DFT results

We ran r2SCAN+rVV10 on Au3CdNiSe4 in P-43m and found that its net spin moment is 0.13 μ_B/atom.